- diantimony trisulfide (Sb2S3) (C2/m, monoclinic): PBE0 calculated widest gap near the Fermi level 2.155 eV, calculated gap between filled and empty levels 2.155 eV; vs measured: Sb2S3 (orthorhombic): band gap = 1.7 eV (0 K, approximate)